Simulation summary

Crystal	System	Method	Remark	Ligand-uptake reaction energy [eV]
fluorinated m-ZrO2(-111) with 18.0 F/nm²	reaction Zr(dmae)* + F* + Hdmae(g) → Zr(dmae)2* + HF(g) (dmae = 2-dimethylaminoethoxide) at a top Zr atom (originally bonded to 6 F; already out on the surface, 6.4 Å from its lattice site), in a rebuilt form of the surface, 1.33 nm² cell	RPBE//r²SCAN+rVV10	not checked against measurements; includes a rearrangement of the surface; the surface has many rebuilt forms, and lower ones may exist; the surface is metastable, as it has a lower form	0.83